compound	case	method	average transverse effective charge Z*_T of Ca [e]	average transverse effective charge Z*_T of Hf [e]	average transverse effective charge Z*_T of O [e]
polar o-phase HfO2 (Pca2_1) doped with Ca on 3.12% of cation sites, with 1.56% of the O sites vacant for charge compensation and a further 3.12% vacant uncompensated	zero stress, one Hf31CaO61 special quasirandom structure (SQS)	r2SCAN+rVV10	2.72	5.08	-2.63